First-principles data

r2SCAN+rVV10 predicts that the (101) surface of La2BiO2 (I4/mmm) has a surface energy per unit area of 0.8 J/m².